Calculated properties

We ran PBE+U on the (100) surface of rutile TiO2 (9.2 Å thick layer) and found that its EA is 4.83 eV. Experiment gives TiO2 (rutile, P42/mnm) an electron affinity of 4 eV (single crystal, derived from Au barrier height, assuming effective mass 9 m0, Au Schottky barrier).